Calculations on Ag substituting for Co in L10 CoPt (P4/mmm) (1 in 16) with PET-OMat-S (machine-learned potential) yield a substitution energy of 0.75 eV. With r²SCAN+SOC, we obtain for Cd substituting for Zn (site 3 of 3) in Ti2Zn5Sn (Pbam) (1 in 20) (remark: doubtful: it includes the strain energy of another functional's geometry) a substitution energy of 0.50 eV. Calculations on a substitutional Te impurity at the Br site in tetragonal ordered YOBr0.5I0.5 (P4mm) (1 in 4) with r²SCAN+D3(BJ) yield a substitution energy of 2.98 eV. With HSE06, we obtain for a substitutional Se impurity at the N site in delta′-Ti2N (1 in 10) a substitution energy of 5.07 eV. With PBEsol, we obtain for a substitutional Ir impurity at the Co site in tetragonal Al4Ni2PtCo (P4mm) (1 in 4) a substitution energy of -0.65 eV. Calculations on a substitutional C impurity at the N site in InZr2N MAX phase (1 in 8) with LDA (remark: doubtful: it includes the strain energy of another functional's geometry) yield a substitution energy of 2.19 eV. With r²SCAN+SOC, we obtain for a substitutional Hg impurity at the In site in tetragonal InPdMg5 (P4/mmm) (1 in 4) (remark: doubtful: it includes the strain energy of another functional's geometry) a substitution energy of -0.22 eV. With HSE06, we obtain for a substitutional Ga impurity at the Si site in wadsleyite (Mg2SiO4) (1 in 4) a substitution energy of 5.33 eV.